Calculated properties

| formula | space group | functional | result |
|---|---|---|---|
| YAg3Ga | Pmmn | r2SCAN | unscreened plasma energy of free electrons 4.64 eV; least unscreened plasma energy over polarisations 4.43 eV; lowest plasmon 10.83 eV; plasmonic quality −ε1/ε2 at 633 nm 0.16; sunlight absorbed by an opaque piece 37 %; daylight through a 10 nm film 31 % |
| C₁₃H₉NO₆ | P-1 | r2SCAN+rVV10 | mean Bader charge (C) 0.29 e; mean Bader charge (H) 0.17 e; mean Bader charge (O) -0.96 e; mean Bader charge (N) 0.36 e |
| InTlCs₂I₄ | P2/m | r2SCAN+rVV10 | nearest neighbours (In–I) 3.51 Å; nearest neighbours (Tl–I) 3.52 Å; nearest neighbours (Cs–I) 3.79 Å |
| Sn₃Rh₄Ba₂Sb | P-4m2 | r2SCAN | net spin moment (with spin-orbit coupling) 0.25 μB per formula unit |
| Ca₂H₃B₅O₁₁ | C2 | r2SCAN | field gradient Vzz (Ca) -1.91 ×10²¹ V/m²; field gradient's asymmetry (Ca) 0.46; quadrupole coupling size (Ca) 1.88 MHz; highest NQR line (Ca) 0.395 MHz |
| KLi2MoF6 | C2 | r2SCAN+U | nearest neighbours (Li–F) 1.79 Å; nearest neighbours (Mo–F) 2.06 Å; nearest neighbours (K–F) 2.65 Å |
| Ba3Ca2As4 | C2/m | r2SCAN+rVV10 | absorption of a small sphere in water (400 to 700 nm) 7.1 μm²/μm³; absorption of a small sphere in water (700 to 1350 nm) 0.63 μm²/μm³ |
| CrRa₂H₆ | Fm-3m | r2SCAN + SOC | spin magnetisation 0.25 T |
| CaY2Al | P4/mmm | r2SCAN | permittivity at 633 nm (ε1) -5.0; permittivity at 633 nm (ε2) 15 |
| Li2NpSnSe4 | P2/m | r2SCAN | theoretical band gap 0.1 eV |
| C₁₅H₁₅N₃S | P-1 | HSE06 | theoretical band gap 3.4 eV |
| SrSbS2I | P21/m | r2SCAN+rVV10 | electrons per atom (filled shells, Sb 5s) 1.8; band centre from the valence band top (filled shells, Sb 5s) -7.99 eV; electrons per atom (filled shells, Sb 5p) 2.4; electrons per atom (filled shells, S 3p) 4.9; band centre from the valence band top (filled shells, S 3p) -2.05 eV; electrons per atom (filled shells, I 5p) 5.7 |